Calculated properties

## ordered CrW₀.₅Mo₀.₅N₂ (P-6m2, No. 187)
GGA-PBEsol results
D(E) averaged from about 0.2 eV below to about 0.2 eV above EF: 0.582 states/eV per atom
Hill-averaged shear modulus GH: 236.8 GPa
E_Hill: 587.1 GPa
elastic tensor component C11: 656.0 GPa
elastic tensor component C12: 207.7 GPa
elastic tensor component C13: 218.4 GPa

## Pt₄AuSn intermetallic (P2₁/m, No. 11), (001) slab, slab thickness = 20.8 Å
r2SCAN+SOC results
D(E) averaged from about 0.2 eV below to about 0.2 eV above EF: 0.625 states/eV per atom

## BaMg₂Ge₂ (barium magnesium germanide) (I4/mmm, No. 139), (100) slab, slab thickness = 4.6 Å
r2SCAN+SOC results
D(E) averaged from about 0.2 eV below to about 0.2 eV above EF: 0.301 states/eV per atom

## Sc4PtCu2Ga (R-3m), (10-10) surface, 6.6 Å film
rev-vdW-DF2 results
D(E) averaged from about 0.2 eV below to about 0.2 eV above EF: 0.763 states/eV per atom

## Co₂Pd₃Ni₂ intermetallic (R3m, No. 160), (11-20) slab, slab thickness = 6.5 Å
GGA-PBEsol results
D(E) averaged from about 0.2 eV below to about 0.2 eV above EF: 1.263 states/eV per atom
spin polarization near EF: -70.08 %
max. atomic spin moment ms: 2.088 μB

## PdNi₂P (palladium nickel phosphide) (Cmcm, No. 63), (001) slab, slab thickness = 9.7 Å
HSE03 results
D(E) averaged from about 0.2 eV below to about 0.2 eV above EF: 0.426 states/eV per atom

## SrIr₂Si₂ (strontium iridium silicide) (P4/nmm, No. 129), (100) slab, slab thickness = 8.3 Å
HSE results
D(E) averaged from about 0.2 eV below to about 0.2 eV above EF: 0.447 states/eV per atom

## Ir₄PtAl₅ intermetallic (P4/mmm, No. 123)
GGA-PBEsol results
D(E) averaged from about 0.2 eV below to about 0.2 eV above EF: 0.195 states/eV per atom
Hill-averaged shear modulus GH: 100.5 GPa
E_Hill: 263.8 GPa
elastic tensor component C11: 409.2 GPa
elastic tensor component C12: 120.8 GPa
elastic tensor component C13: 198.7 GPa

## Co₂NiCu intermetallic (I-4m2, No. 119), (100) slab, slab thickness = 3.5 Å
r²SCAN results
D(E) averaged from about 0.2 eV below to about 0.2 eV above EF: 0.863 states/eV per atom
spin polarization near EF: -68.19 %
max. atomic spin moment ms: 1.972 μB

## TaPt intermetallic (P4/nmm, No. 129)
SCAN+rVV10 results
D(E) averaged from about 0.2 eV below to about 0.2 eV above EF: 0.439 states/eV per atom
average vF: 5.562 10⁵ m/s

## La₃Zn₂Ga intermetallic (Cmmm, No. 65), (100) slab, slab thickness = 7.8 Å
mBEEF results
remark: doubtful
D(E) averaged from about 0.2 eV below to about 0.2 eV above EF: 0.759 states/eV per atom

## MgCu₂Zn₄ intermetallic (R-3m, No. 166), (10-11) slab, slab thickness = 10.8 Å
BEEF-vdW results
remark: doubtful: the cells may differ in a second way, such as a distortion that only some of them made, so their differences needn't come from the stated change
D(E) averaged from about 0.2 eV below to about 0.2 eV above EF: 0.307 states/eV per atom

## BaSrIn intermetallic (F-43m, No. 216), (110) slab, slab thickness = 8.6 Å
HSE03 results
D(E) averaged from about 0.2 eV below to about 0.2 eV above EF: 1.403 states/eV per atom

## Ta₂MnFe intermetallic (P4/mmm, No. 123), (110) slab, slab thickness = 4.3 Å
PBEsol+SOC results
D(E) averaged from about 0.2 eV below to about 0.2 eV above EF: 1.290 states/eV per atom
max. atomic spin moment ms: 1.239 μB
maximum on-site orbital magnetic moment (absolute value): 0.025 μB

## ErAgTe2 (P-421m), (100) surface, 3.5 Å film
GGA-PBEsol results
remark: doubtful
D(E) averaged from about 0.2 eV below to about 0.2 eV above EF: 1.764 states/eV per atom

## Hf₄MoPd intermetallic (P4/mmm, No. 123), (110) slab, slab thickness = 9.4 Å
r²SCAN results
D(E) averaged from about 0.2 eV below to about 0.2 eV above EF: 1.108 states/eV per atom